First-principles data

We ran r²SCAN on ErNiGe [Pnma] (remark: metallic, and in good metals electrons carry most of the heat) and found that its ratio of bulk modulus to shear modulus is 1.79, its longitudinal sound velocity is 4.64 km s⁻¹, its shear-wave speed c_s is 2.63 km s⁻¹, its mean sound speed is 2.92 km s⁻¹, its Debye temp. is 338 K and its minimum lattice thermal conductivity is 0.83 W/(m K).
We ran r²SCAN on Cs2K2NaReO6 [C2/m, #12] and found that its oxygen 2p occupation number per atom is 5.0 and its band center ε_2p − E_VBM of occupied O states is -1.59 eV.
We ran r²SCAN on Au4Zn2AlSn [R-3m] and found that its cell volume per atom is 17.9 Å^3/atom.
When Sr7La [Fm-3m] is calculated with r²SCAN, the La atomic magnetic moment μ(La) is 1.16 Bohr magnetons.
We ran r2SCAN+rVV10 on C5H6OS [P21/c, #14] and found that its distance to the convex hull is 238 meV per atom, its E_coh is 4.61 eV per atom and its mass density is 1.45 g/cm^3.
We ran r2SCAN+rVV10 on Rb3ThPu2S6 [C2/m, #12] and found that its partial DOS of Th 6d states at E_F per eV and Th atom is 0.41, its partial DOS of Th 5f states at E_F per eV and Th atom is 0.13, its partial DOS of Pu 6d states at E_F per eV and Pu atom is 0.23, its partial DOS of Pu 5f states at E_F per eV and Pu atom is 3.12 and its partial DOS of S 3p states at E_F per eV and S atom is 0.036.
When MnCO3 (calcite, R-3c) is measured, the ordered moment is 5 μB (for Mn). We ran r2SCAN+U on MnCO3 [Pnma] and found that its largest on-site spin moment (sphere-integrated) is 4.29 Bohr magnetons, its mean spin splitting ⟨ΔE_s⟩ of the filled bands (topmost 1 eV) is 0.041 eV, its average spin splitting in the lowest 1 eV of unoccupied states is 0.019 eV and its total energy of the lowest non-AM ordering minus that of the lowest AM ordering is 2.8 meV per magnetic atom.
We ran r²SCAN on SrPd2Zn2 [I4/mmm, #139] and found that its optical reflectivity R at 450 nm is 53 %, its optical reflectivity R at 550 nm is 62 %, its optical reflectivity R at 633 nm is 68 % and its optical reflectivity R at 650 nm is 71 %.
When K2BaTa2O7 [I4/mmm, #139] is calculated with r²SCAN, the ratio of bulk modulus to shear modulus is 1.84, the longitudinal sound velocity is 5.41 km s⁻¹, the shear-wave speed c_s is 3.04 km s⁻¹, the mean sound speed is 3.38 km s⁻¹, the Debye temp. is 410 K and the minimum lattice thermal conductivity is 1.1 W/(m K).
When Li2MgSnS4 [I-4, #82] is calculated with r²SCAN, the electron mass m* in the basal (ab) plane is 0.47 m_e and the electron effective mass along c is 0.62 m_e.
We ran r2SCAN+rVV10 on NaLa6OsI12 [R-3] and found that its incompressibility is 17 GPa.
We ran r²SCAN on LaNi2Ag3 [P6/mmm, #191] and found that its absorption cross section per particle volume (C_abs/V) for a small sphere immersed in water, 400 to 700 nm is 20 μm²/μm³ and its absorption cross section per particle volume (C_abs/V) for a small sphere immersed in water, 700 to 1350 nm is 4.9 μm²/μm³.
When LaNiCuSn2 [P4/nmm, #129] is calculated with r²SCAN, the zz component of the La electric-field-gradient tensor in its principal axis system is 5.30 ×10²¹ V/m², the electric field gradient asymmetry η at the lanthanum nucleus is 0.00, the La quadrupolar coupling constant C_Q (absolute value) is 26.4 MHz, the highest La NQR frequency is 5.65 MHz, the zz component of the Ni electric-field-gradient tensor in its principal axis system is -1.68 ×10²¹ V/m² and the electric field gradient asymmetry η at the nickel nucleus is 0.00.
When BaB5O7F3 [Cmc21, #36] is calculated with r²SCAN, the ratio of bulk modulus to shear modulus is 1.25, the longitudinal sound velocity is 4.58 km s⁻¹, the shear-wave speed c_s is 2.85 km s⁻¹, the mean sound speed is 3.14 km s⁻¹, the Debye temp. is 409 K and the minimum lattice thermal conductivity is 1.1 W/(m K).
We ran r²SCAN on Sc3ZrCo [C2/m, #12] and found that its J_s is 0.054 T and its spin polarization of the density of states at the Fermi level is -3 %.
We ran r²SCAN on La4Mg3Co [P4/mmm, #123] and found that its optical reflectivity R at 450 nm is 57 %, its optical reflectivity R at 550 nm is 56 %, its optical reflectivity R at 633 nm is 58 % and its optical reflectivity R at 650 nm is 58 %.